Calculated properties

With r²SCAN, we obtain for rhombohedral Al4CuMn6Ni5 (R3m) a formation energy from the elements of -0.37 eV atom⁻¹.